{"compound": "B33 TiNi", "method": "r²SCAN", "net magnetization [μ_B/atom]": 0.0}
{"compound": "Pd8Se", "space_group": "No. 139", "method": "r²SCAN", "net magnetization [μ_B/atom]": 0.0}